1. Ga₂AuMg₂ (C2/m, No. 12): SOGGA11 electronic density of states near the Fermi level (within about 0.4 eV) 0.300 states/eV per atom
2. Ba4As (R-3m), La substituting for Ba (12-fold site), 1 in 28: r2SCAN electronic density of states near the Fermi level (within about 0.4 eV) 1.165 states/eV per atom
3. Ga₂Mo₃TiC₂ (P3m1, No. 156), neutral gallium on the molybdenum site (site 3 of 3), periodic cell with 32 atoms: PBEsol electronic density of states near the Fermi level (within about 0.4 eV) 0.485 states/eV per atom
4. HfMoN2 (P312), W substituting for Mo (site 1 of 3), 1 in 9: HSE12s electronic density of states near the Fermi level (within about 0.4 eV) 0.264 states/eV per atom
5. Ag₂Pd₄La (I4/mmm, No. 139): HISS electronic density of states near the Fermi level (within about 0.4 eV) 0.279 states/eV per atom
6. Mg5GaSn (P4/mmm), Al substituting for Ga, 1 in 8: r2SCAN (remark: doubtful) electronic density of states near the Fermi level (within about 0.4 eV) 0.251 states/eV per atom
7. Ti2InS (R-3m): HSE06 electronic density of states near the Fermi level (within about 0.4 eV) 0.619 states/eV per atom, shear modulus (VRH average) 51.15 GPa, E_VRH 132.3 GPa, elastic stiffness constant C11 174.6 GPa, elastic stiffness constant C12 68.73 GPa, elastic stiffness constant C13 72.71 GPa
8. La6PSb5 (C2/m): HSE06 electronic density of states near the Fermi level (within about 0.4 eV) 0.097 states/eV per atom
9. A15 AuTa₃, iron atom occupying a tantalum lattice site, on 1 of 24 sublattice sites: r²SCAN+rVV10 electronic density of states near the Fermi level (within about 0.4 eV) 0.981 states/eV per atom, spin polarization around the Fermi energy -6.04 %, total spin magnetic moment of the cell 2.599 μB, maximum atom-resolved spin moment 2.676 μB
10. Y3AuAl3Si2 (P31m), neutral Au-on-Y antisite, 54-atom cell: HSE06 electronic density of states near the Fermi level (within about 0.4 eV) 0.370 states/eV per atom
11. Sn₇Ir₅ (I4mm, No. 107), bismuth atom occupying a tin lattice site (site 1 of 3), on 1 of 21 sublattice sites: LDA electronic density of states near the Fermi level (within about 0.4 eV) 0.368 states/eV per atom
12. Al₈PtNiCo₄Ru₂ (I4/mmm, No. 139): PBEsol electronic density of states near the Fermi level (within about 0.4 eV) 0.421 states/eV per atom, mixing energy relative to RuCo₂NiAl₄ and RuCo₂PtAl₄ in the P4/mmm structure -1.967 meV/atom, shear modulus (VRH average) 105.6 GPa, E_VRH 268.7 GPa, ω_max(Γ) of the simulation cell 449.3 cm-1, Poisson's ratio (Voigt–Reuss–Hill average) 0.273
13. MgWRh6 (P4/mmm), V substituting for W, 1 in 4: r2SCAN electronic density of states near the Fermi level (within about 0.4 eV) 0.823 states/eV per atom
14. Nb₅Ba₂O₉ (P4/mmm, No. 123), ruthenium atom occupying a niobium lattice site (5-fold site), on 1 of 10 sublattice sites: HSE06 electronic density of states near the Fermi level (within about 0.4 eV) 0.140 states/eV per atom
15. Pd₆VTa (P4/mmm, No. 123), niobium atom occupying a tantalum lattice site, on 1 of 4 sublattice sites: HSE06 (remark: doubtful: the cell isn't fully relaxed) electronic density of states near the Fermi level (within about 0.4 eV) 0.241 states/eV per atom, spin polarization around the Fermi energy 54.25 %, total spin magnetic moment of the cell 8.971 μB, maximum atom-resolved spin moment 2.374 μB
16. Pd₇Ir (Fm3̄m, No. 225): MS-B86bl electronic density of states near the Fermi level (within about 0.4 eV) 1.539 states/eV per atom
17. Ta4Nb2TiC7 (Cm): optB88-vdW electronic density of states near the Fermi level (within about 0.4 eV) 0.351 states/eV per atom
18. cubic perovskite MoBaO₃, sodium atom occupying a barium lattice site, Na doping level: 25%: r²SCAN+SOC electronic density of states near the Fermi level (within about 0.4 eV) 0.347 states/eV per atom
19. Ta₂Hf₃S₃Se₇ (P3m1, No. 156), iodine atom occupying a selenium lattice site (site 4 of 7), on 1 of 21 sublattice sites: rVV10 electronic density of states near the Fermi level (within about 0.4 eV) 0.386 states/eV per atom
20. In₂Ti₅ (C2/m, No. 12), neutral hydrogen in an interstitial position, periodic cell with 28 atoms: vdW-DF3-opt2 electronic density of states near the Fermi level (within about 0.4 eV) 1.118 states/eV per atom
21. LaSn2O6 (I-42m): SCAN electronic density of states near the Fermi level (within about 0.4 eV) 0.724 states/eV per atom
22. Co₂RhNb (P4/mmm, No. 123), neutral niobium on the rhodium site, periodic cell with 32 atoms: PBEsol electronic density of states near the Fermi level (within about 0.4 eV) 0.941 states/eV per atom
23. Ga₈N₃As₄Sb (P3m1, No. 156), silicon atom occupying an arsenic lattice site (site 2 of 4), Si doping level: 8.33%: HSE06 electronic density of states near the Fermi level (within about 0.4 eV) 0.086 states/eV per atom
24. Mo₆W₅Ta (Immm, No. 71), neutral molybdenum on the tungsten site (site 2 of 3), periodic cell with 24 atoms: PBEsol electronic density of states near the Fermi level (within about 0.4 eV) 0.501 states/eV per atom